DFT results

r²SCAN gives Sb-site As (5-fold site) in La<sub>2</sub>PtNi<sub>4</sub>Sb<sub>3</sub> (space group C222) (1 in 9) a near-Fermi-level density of states (DOS, window half-width ≈ 0.4 eV) of 0.676 states/eV per atom.

r²SCAN predicts that C-site N in gamma-MoC (1 in 18) has a lattice parameter a of 2.909 Å, a c-axis length of 2.816 Å, a mean distance between the dopant and its 6 nearest neighbours of 2.191 Å and a change in cell volume per atom of -0.188 %.